Computed values

## amorphous SiO2 with 4.1 F per nm², etch step (*O)2SiF2 + Cl2(g) → (*O)SiClF2 + *OCl (Cl2 breaking the Si-O back bond; once the site has reacted with 1 HF), at a site where one Si atom starts bonded to F at 1.56, F at 1.57, O at 1.60, O at 1.60 Å, 1.45 nm² cell
r²SCAN+rVV10 results
remark: not checked against measurements; one patch of a glass that a learned potential made; one site of one small amorphous model; the surface is metastable, as it has a lower form
adsorption energy before reaction (negative if bound): -0.32 eV
reaction energy (from the separated reactants to the product): 1.22 eV
reaction energy (from the separated reactants to the product, at the best site found): 0.95 eV

## adsorbate-free amorphous HfO2, ligand transfer O* + MoF6 → O-MoF5* + F*, which hands F to a top Hf atom (originally bonded to 5 O), 1.19 nm² cell
ωB97M-V//r²SCAN+rVV10 results
remark: not checked against measurements; one patch of a glass that a learned potential made
adsorption energy before reaction (negative if bound): -2.98 eV
reaction energy (from the separated reactants to the product): -3.45 eV

## LaF3 (0001), ligand transfer F* + MoO2Cl2 → Cl* + MoO2FCl, which hands Cl to a top La atom (originally bonded to 9 F), 1.33 nm² cell
RPBE//r²SCAN+rVV10 results
remark: not checked against measurements
adsorption energy before reaction (negative if bound): 0.09 eV

## otherwise unpassivated InN(11-20) surface, reaction NH3(g) + H* → NH2* + H2(g) (exchange with a surface group; the molecule's H atom bonds to the surface group's H atom, and the rest of the molecule stays on the surface) at a surface In atom, 1.40 nm² cell
RPBE//r²SCAN+rVV10 results
remark: not checked against measurements
adsorption energy before reaction (negative if bound): -1.01 eV
reaction energy (from the separated reactants to the separated products): 0.35 eV
reaction energy (from the separated reactants to the adsorbed products, before desorption): 0.41 eV
desorption energy of the gaseous product: -0.06 eV

## H-terminated Si0.5Ge0.5(100)-(2×1) with one H per dimer atom, etch step (*Ge)(*Si)(*SiH)GeH + HCl(g) → (*Si)(*SiH)GeHCl + *GeH (HCl breaking the Ge-Ge back bond), at the Ge that starts bonded to H at 1.54, Si at 2.40, Si at 2.46 and Ge at 2.44 Å, whose 2.44 Å bond breaks, 1.22 nm² cell
r²SCAN+rVV10 results
remark: not checked against measurements; one random arrangement of the alloy
adsorption energy before reaction (negative if bound): -0.20 eV
reaction energy (from the separated reactants to the product): 0.25 eV

## bare wurtzite ZnO(10-10), etch step SOCl2(g) → Cl (on 2 Zn) + SOCl (on 1 O and 1 Zn), with the surface's Zn-O formed, and Zn-O parted (SOCl2 breaking its S-Cl bond), 1.34 nm² cell
rev-vdW-DF2//r²SCAN+rVV10 results
remark: not checked against measurements
adsorption energy before reaction (negative if bound): -0.65 eV

## amorphous Si3N4 with 4.3 NH2 and 4.3 NH per nm², etch step (*N)3Si(NH2) + HCl(g) → (*N)2SiCl(NH2) + *NH (HCl breaking the Si-N back bond), at a site where one Si atom starts bonded to N at 1.73, N at 1.73, N at 1.79, N at 1.79 Å, 1.16 nm² cell
HSE06-D3(BJ)//r²SCAN+rVV10 results
remark: not checked against measurements; a proton is already shared or passed in the adsorbed state; one patch of a glass that a learned potential made; one site of one small amorphous model; the surface is metastable, as it has a lower form
adsorption energy before reaction (negative if bound): -1.41 eV

## α-AlF3(01-12) with a single AlF3 ad-unit, ligand transfer F* + Zn(CH3)2 → CH3* + ZnF(CH3), which hands CH3 to the added Al atom (originally bonded to 5 F), 1.92 nm² cell
r²SCAN+rVV10 results
remark: not checked against measurements
adsorption energy before reaction (negative if bound): -1.07 eV
reaction energy (from the separated reactants to the separated products): 0.69 eV
reaction energy (from the separated reactants to the adsorbed products, before desorption): -0.88 eV
desorption energy of the gaseous product: 1.56 eV

## hydroxylated β-Ga2O3(010), with 5.8 terminal OH and 5.8 bridging OH per nm², reaction O-SnI3* + H2O → O-SnI2(OH)* + HI (co-reactant's ligand exchange; following O-H* + SnI4 → O-SnI3* + HI; the grafted Sn is bonded to one O and two OH of the surface), 1.37 nm² cell
r²SCAN+rVV10 results
remark: not checked against measurements
adsorption energy before reaction (negative if bound): -0.98 eV
reaction energy (from the separated reactants to the separated products): 0.59 eV
reaction energy (from the separated reactants to the separated products, at the best site found): 0.41 eV

## 4H-SiC(11-20) slab with the remaining surface sites capped by H atoms, reaction SiH3CH3(g) → SiH2CH3* + H* (dissociative adsorption; SiH2CH3 goes to the C atom and H to the Si atom) at two bonded surface atoms (bare Si and bare C), 1.07 nm² cell
r²SCAN+rVV10 results
remark: not checked against measurements
adsorption energy before reaction (negative if bound): -0.60 eV
reaction energy (from the separated reactants to the product): -2.73 eV

## Si(100)-(2×1), with one I on each dimer atom, etch step (*Si)2(*SiI)SiI + HCl(g) → (*Si)2SiICl + *SiHI (HCl breaking the Si-Si dimer bond), 1.18 nm² cell
r²SCAN+rVV10 results
remark: not checked against measurements; includes the strain of a crowded layer
adsorption energy before reaction (negative if bound): -0.22 eV
reaction energy (from the separated reactants to the product): 1.15 eV

## a-InGaZnO4 (6.9 OH/nm²), reaction O-H* + Sn(iPr)(NMe2)3 → O-Sn(iPr)(NMe2)2* + HNMe2 (first ligand exchange), 1.16 nm² cell
RPBE//r²SCAN+rVV10 results
remark: not checked against measurements; one patch of a glass that a learned potential made
adsorption energy before reaction (negative if bound): 0.77 eV
reaction energy (from the separated reactants to the separated products): 0.33 eV
reaction energy (from the separated reactants to the separated products, at the best site found): -0.67 eV
reaction energy (from the separated reactants to the adsorbed products, before desorption): 0.38 eV
desorption energy of the gaseous product: -0.04 eV

## Ge(111) saturated with one H on every outermost Ge atom, reaction Ge-H* + ZnEt2 → Ge-ZnEt* + C2H6 (ligand exchange on a hydrogen-ended surface), 1.25 nm² cell
ωB97M-V//r²SCAN+rVV10 results
remark: not checked against measurements
adsorption energy before reaction (negative if bound): -0.45 eV
reaction energy (from the separated reactants to the separated products): -1.24 eV
reaction energy (from the separated reactants to the adsorbed products, before desorption): -1.49 eV
desorption energy of the gaseous product: 0.25 eV

## bixbyite-structure In2O3(111) surface hydroxylated with 3.4 bridge-bonded OH per nm², reaction O-GaEt2* + H2O → O-GaEt(OH)* + C2H6 (co-reactant's ligand exchange; following O-H* + GaEt3 → O-GaEt2* + C2H6; the grafted Ga is bonded to one O and one OH of the surface), 1.78 nm² cell
r²SCAN+rVV10 results
remark: not checked against measurements
adsorption energy before reaction (negative if bound): -1.16 eV
reaction energy (from the separated reactants to the separated products): -0.88 eV
reaction energy (from the separated reactants to the separated products, at the best site found): -1.19 eV
reaction energy (from the separated reactants to the adsorbed products, before desorption): -1.19 eV
desorption energy of the gaseous product: 0.31 eV

## bare GaP(110), etch step NF3(g) → F (on 1 Ga) + NF2 (on 1 P) (NF3 breaking its N-F bond), 1.25 nm² cell
ωB97M-V//r²SCAN+rVV10 results
remark: not checked against measurements
adsorption energy before reaction (negative if bound): -0.26 eV
reaction energy (from the separated reactants to the product): -2.36 eV

## AlN(000-1)-(2×2)-Al_ad, clean surface, reaction GaCl3(g) → GaCl2* + Cl* (dissociative adsorption; GaCl2 goes to the N rest atom and Cl to the Al adatom) at an adatom and the nearest rest atom (bare Al and bare N), 1.00 nm² cell
r²SCAN+rVV10 results
remark: not checked against measurements
adsorption energy before reaction (negative if bound): -5.31 eV

## otherwise clean 2×2-reconstructed GaAs(111)A, reaction H2(g) + CH3* → H* + CH4(g) (exchange with a surface group; the molecule's H atom bonds to the surface group's C atom, and the rest of the molecule stays on the surface) at a surface Ga atom, a neighbouring As bears H, 1.66 nm² cell
ωB97M-V//r²SCAN+rVV10 results
remark: not checked against measurements
adsorption energy before reaction (negative if bound): -0.08 eV
reaction energy (from the separated reactants to the separated products): -0.35 eV
reaction energy (from the separated reactants to the adsorbed products, before desorption): -0.52 eV
desorption energy of the gaseous product: 0.17 eV

## clean Cu(110), reaction NH3 → NH2* + H* (dissociative adsorption), 1.08 nm² cell
rev-vdW-DF2//r²SCAN+rVV10 results
remark: not checked against measurements
adsorption energy before reaction (negative if bound): -0.86 eV
reaction energy (from the separated reactants to the product): -0.44 eV
reaction energy (from the separated reactants to the product, at the best site found): -0.66 eV

## β-PbF2(111), ligand transfer F* + SiCl2(CH3)2 → Cl* + SiFCl(CH3)2, which hands Cl to a top Pb atom (originally bonded to 7 F), 1.35 nm² cell
HSE06-D3(BJ)//r²SCAN+rVV10 results
remark: not checked against measurements
adsorption energy before reaction (negative if bound): -0.79 eV

## NH2/H-terminated GaN(10-10), with one NH2 per surface Ga and one H per surface N, reaction NH2* + N2H4 → NHNH2* + NH3 (surface group's replacement), 0.99 nm² cell
r²SCAN+rVV10 results
remark: not checked against measurements
adsorption energy before reaction (negative if bound): -0.59 eV
reaction energy (from the separated reactants to the separated products): -0.02 eV
reaction energy (from the separated reactants to the separated products, at the best site found): -0.21 eV
reaction energy (from the separated reactants to the adsorbed products, before desorption): -0.43 eV
desorption energy of the gaseous product: 0.41 eV

## pristine α-Al2O3(0001), etch step NF3(g) → F (on 1 Al) + NF2 (on 1 O), with the surface's O-Al and O-Al formed (NF3 breaking its N-F bond), 1.37 nm² cell
HSE06-D3(BJ)//r²SCAN+rVV10 results
remark: not checked against measurements
adsorption energy before reaction (negative if bound): -0.56 eV
reaction energy (from the separated reactants to the product): -1.86 eV
energy of the same dissociation (from the separated reactants to its lowest product found, which may be bonded otherwise than in the equation): -2.08 eV

## otherwise H-covered Ge(001)-2×1, reaction SbH3(g) → SbH2* + H* (dissociative adsorption; SbH2 goes to the Sn atom and H to the Ge atom) at the two atoms of one dimer (bare Ge and bare Sn), 2.56 nm² cell
HSE06-D3(BJ)//r²SCAN+rVV10 results
remark: not checked against measurements
adsorption energy before reaction (negative if bound): -1.00 eV
reaction energy (from the separated reactants to the product, at the best site found): -2.05 eV

## unpassivated Cu2O(111) surface, etch step *Cu + *OH + HCl(g) → *Cu-Cl + H2O(g) (HCl turning OH into H2O; once the site has reacted with 1 HCl), 1.24 nm² cell
rev-vdW-DF2//r²SCAN+rVV10 results
remark: not checked against measurements; other bonds change too; the surface is metastable, as it has a lower form
adsorption energy before reaction (negative if bound): -0.41 eV
reaction energy (from the separated reactants to the separated products): -1.00 eV
reaction energy (from the separated reactants to the separated products, at the best site found): -1.00 eV
reaction energy (from the separated reactants to the adsorbed products, before desorption): -1.28 eV
desorption energy of the gaseous product: 0.28 eV

## H-saturated diamond(111) surface with each top C bearing one H, etch step (*C)3CH + Cl(g) → (*C)3C• + HCl(g) (Cl• taking H), 0.88 nm² cell
r²SCAN+rVV10 results
remark: not checked against measurements; the gas has taken charge in one state, which semilocal DFT tends to put too low; without the halogen atom's spin-orbit coupling
adsorption energy before reaction (negative if bound): -1.23 eV